HISS gives intermetallic BaGa₃Sn in No. 107 a density of electronic states g(E) within roughly 0.2 eV on either side of the Fermi level of 0.203 states/eV per atom.